DFT results

Crystal  Symmetry  System  Theory  Result
NdCo4Ga  P6/mmm  (10-10) surface  DFT-r2SCAN  O adsorption energy (r2SCAN) -1.88 eV
Pt$_2$Sn$_3$ (10$\bar{1}$0) surface  No. 194  -  DFT-r2SCAN  O adsorption energy (r2SCAN) 1.25 eV; r²SCAN adsorption energy of CO -0.91 eV; E$_{ads}$(O) − E$_{ads}$(CO) (r²SCAN) 2.165 eV